Computed values

When the transition state in the aqueous cleavage of the Si-Cl bond of Si(OH)3-Cl by OH⁻ (3 further explicit waters, etchant at 1 mol/L, direct path with no adduct; at this point: Si-O forms, Si-Cl breaks and 2 H transfers) is calculated with ωB97M-V/SMD//B3LYP-D4, the Wiberg bond order (WBO) of the silicon–chlorine bond to the leaving group is 0.58, the intrinsic atomic orbital (IAO) charge on the Si center is 1.74 e, the IAO charge on the leaving Cl is -0.55 e and the bond order (Wiberg) of the nascent Si–O bond is 0.24.